Computed values

[HSE06-D3(BJ) on r²SCAN+rVV10 geometries] an antiparallel bilayer of CdCl2 on SnSe2 midway between AbC AcB and AbC BaC stacking, sites lettered from the bottom, anions in capitals, strained to a common lattice (remark: not checked against measurements; sensitive to the layer spacing, which this method didn't relax): energy difference relative to the AbC AcB stacking configuration = 18.14 meV per unit cell
[DFT (LDA)] an antiparallel bilayer of CdI2-type ZnCl2 on HfS2 midway between AbC AcB and AbC BaC stacking, sites lettered from the bottom, anions in capitals, strained to a common lattice (remark: not checked against measurements): energy difference relative to the AbC AcB stacking configuration = 15.93 meV per unit cell, perpendicular distance between facing atomic planes of neighbouring layers = 3.047 Å, potential step (top vacuum minus bottom vacuum) = 109.3 mV
[RPA@PBEsol on r²SCAN+rVV10 geometries] bilayer of ZrSSe (S-Zr-Se from the bottom) on ZrS2 in AbC BaC stacking, stacking listed bottom to top, anions in uppercase, layers strained to a common in-plane lattice constant (remark: not checked against measurements; sensitive to the layer spacing, which this method didn't relax): energy difference relative to the AbC AcB stacking configuration = 1.26 meV per unit cell
[optB86b-vdW] bilayer of HfSSe (S-Hf-Se from the bottom) on HfSe2 in AbC BaC stacking, stacking listed bottom to top, anions in uppercase, layers strained to a common in-plane lattice constant (remark: not checked against measurements; sensitive to the choice of valence shells): energy difference relative to the AbC AcB stacking configuration = -1.26 meV per unit cell, perpendicular distance between facing atomic planes of neighbouring layers = 3.080 Å
[r²SCAN+rVV10] HfSSe (S-Hf-Se from the top) on SnS2 in the AbC CbA stacking, stacking listed bottom to top, anions in uppercase, layers strained to a common in-plane lattice constant (remark: not checked against measurements): energy difference relative to the AbC AcB stacking configuration = 65.67 meV per unit cell, perpendicular distance between facing atomic planes of neighbouring layers = 3.742 Å, potential step (top vacuum minus bottom vacuum) = -20.2 mV
[r²SCAN+rVV10] SnSSe-over-HfSe2 heterostructure (Se-Sn-S upward) with a top-layer displacement of 5/12 along the long cell diagonal relative to AbC CbA stacking, bottom-up stacking notation with anions in capitals, lattice-matched by strain, the AbC AcB registry lies at 1/3 (remark: not checked against measurements): energy difference relative to the AbC AcB stacking configuration = 10.07 meV per unit cell, perpendicular distance between facing atomic planes of neighbouring layers = 3.222 Å, potential step (top vacuum minus bottom vacuum) = -266.1 mV